{"compound": "LaMg2I7", "space_group": "P21/m", "method": "a calculation of effective masses (r2SCAN on HSE06+D3's structure, without spin-orbit coupling)", "hole effective mass in the heaviest direction [m_0]": 13.05, "energy separation between the highest and second-highest valence bands at the VBM k-point [eV]": 0.27, "minimum energy separation to the next conduction band for states near the CBM [eV]": 0.03, "minimum splitting between the top two valence bands near the VBM [eV]": 0.07, "absolute CBM offset between spin channels [eV]": 0.00, "abs(E_v↑ − E_v↓) [eV]": 0.00}
{"compound": "LiSbS2", "space_group": "Pna21, No. 33", "method": "r2SCAN+rVV10", "hole effective mass in the heaviest direction [m_0]": 0.68, "energy separation between the highest and second-highest valence bands at the VBM k-point [eV]": 0.39, "minimum energy separation to the next conduction band for states near the CBM [eV]": 0.00, "minimum splitting between the top two valence bands near the VBM [eV]": 0.11, "heavier-carrier mean m* [m_0]": 0.39}
{"compound": "manganese phosphorus trisulfide", "space_group": "C2/m, No. 12", "method": "r2SCAN+rVV10", "hole effective mass in the heaviest direction [m_0]": 8.48, "energy separation between the highest and second-highest valence bands at the VBM k-point [eV]": 0.24, "minimum energy separation to the next conduction band for states near the CBM [eV]": 0.53, "minimum splitting between the top two valence bands near the VBM [eV]": 0.12}
{"compound": "SnS2", "space_group": "I-42d", "method": "r2SCAN+rVV10", "hole effective mass in the heaviest direction [m_0]": 1.46, "energy separation between the highest and second-highest valence bands at the VBM k-point [eV]": 0.17, "minimum energy separation to the next conduction band for states near the CBM [eV]": 1.01, "minimum splitting between the top two valence bands near the VBM [eV]": 0.08}
{"compound": "BiLiO2", "space_group": "C2/c, No. 15", "method": "r2SCAN", "hole effective mass in the heaviest direction [m_0]": 4.56, "energy separation between the highest and second-highest valence bands at the VBM k-point [eV]": 0.18, "minimum energy separation to the next conduction band for states near the CBM [eV]": 0.01, "minimum splitting between the top two valence bands near the VBM [eV]": 0.00, "absolute CBM offset between spin channels [eV]": 0.00, "abs(E_v↑ − E_v↓) [eV]": 0.00}
{"compound": "Cd2SiS4", "space_group": "I-4, No. 82", "method": "r2SCAN", "remark": "or more", "hole effective mass in the heaviest direction [m_0]": 50}
{"compound": "Ga2CdI2Br6", "space_group": "P-3, No. 147", "method": "r2SCAN", "hole effective mass in the heaviest direction [m_0]": 32.16, "hole density-of-states effective mass [m_0]": 13.98, "energy separation between the highest and second-highest valence bands at the VBM k-point [eV]": 0.20, "minimum splitting between the top two valence bands near the VBM [eV]": 0.00}
{"compound": "TlZnS2", "space_group": "P-3m1", "method": "r2SCAN+rVV10", "hole effective mass in the heaviest direction [m_0]": 1.66, "energy separation between the highest and second-highest valence bands at the VBM k-point [eV]": 0.33, "minimum energy separation to the next conduction band for states near the CBM [eV]": 0.84, "minimum splitting between the top two valence bands near the VBM [eV]": 0.20, "heavier-carrier mean m* [m_0]": 0.58, "electron–hole directional contrast": 5.4}